Simulation summary

We ran PET-OMat-S (machine-learned potential) on rhombohedral CaZnBr2 (R-3m, no. 166) and found that its K0 is 5 GPa.
We ran PBEsol on orthorhombic ZrTa2MoB4 (Pmm2, no. 25) and found that its K0 is 271 GPa.
We ran PBEsol on Ag2GaInS4 (I-4) and found that its K0 is 68 GPa.
When monoclinic Zr3TiSi4 (Pm, no. 6) is calculated with MACE-MPA-0 (machine-learned potential), the K0 is 150 GPa.
When rhombohedral Ca4N2HI (R-3m, no. 166) is calculated with PET-OMat-S (machine-learned potential), the K0 is 50 GPa.
When Zn2Cd2SSe2Te (P1) is calculated with r2SCAN, the K0 is 56 GPa.
We ran PBEsol on rhombohedral ScLiSTe (R-3m, no. 166) and found that its K0 is 53 GPa.
We ran AFQMC on rocksalt silver chloride (Fm-3m, no. 225) and found that its K0 is 56 GPa. Measurements on it find a bulk modulus of 44.1 GPa (298 K, adiabatic).
When cubic PdGaAl (F-43m, no. 216) is calculated with PBEsol, the K0 is 118 GPa.
When rhombohedral PbSi3Ge4 (R3m, no. 160) is calculated with PET-OMAD-S (machine-learned potential), the K0 is 64 GPa.
When LaYNb4Ru6 (I4/mmm) is calculated with PBEsol, the K0 is 169 GPa.
When tetragonal CdPbP2 (I-42d, no. 122) is calculated with PBEsol, the K0 is 57 GPa.
When trigonal CdHg2Zn3Se6 (P3m1, no. 156) is calculated with PET-MAD-S 1.6+D3(BJ) (machine-learned potential), the K0 is 55 GPa.
We ran SevenNet-0 (machine-learned potential) on La2AlInO6 (R-3) (remark: doubtful: the cell is unstable against strain in DFT) and found that its K0 is 148 GPa.
When orthorhombic Sr4Pd4Sb3As (Imm2, no. 44) is calculated with PBEsol, the K0 is 62 GPa.
We ran PBEsol on Pb4MgS5 (R-3m) and found that its K0 is 63 GPa.